Within r²SCAN+U, Ca₂NiO₄ (#139) is found to have a L* value of 55, a colour parameter a* of -13, a colour coordinate b* of -1 and a CIE 1976 a,b chroma of 13. Hf3Ti2Al (Cmmm) was studied in r2SCAN, where its modulus of the Ti atomic spin moment with SO coupling equals 1.15 Bohr magnetons. Bi₄CaLaY₂ (#10) was studied in r²SCAN+rVV10, where its shear modulus equals 22.0 GPa, its Young's modulus equals 57.8 GPa, its lateral contraction ratio ν equals 0.31, its density equals 7.47 g/cc, its bulk modulus (K) equals 51.3 GPa and its universal elastic anisotropy index equals 3.4. Cr₅CsTe₈ (#12) was studied in r²SCAN+rVV10, where its mean net atomic charge of Cs from Bader analysis equals 0.78 e, its mean net atomic charge of Cr from Bader analysis equals 1.00 e and its mean net atomic charge of Te from Bader analysis equals -0.72 e.